Crystal	Case	Functional	Remark	Highest harmonic normal-mode frequency of the gas species with the glass network fixed [cm^-1]	2nd highest harmonic frequency of the guest (host atoms fixed) [cm^-1]
SiO2 with an amorphous structure	one Ne atom, most stable site in a single supercell, center 3.02 Å from the nearest unperturbed host atom, shortest guest–host distance d(Ne–O) = 3.04 Å, static	r2SCAN+rVV10	a learned potential made the glass	70	40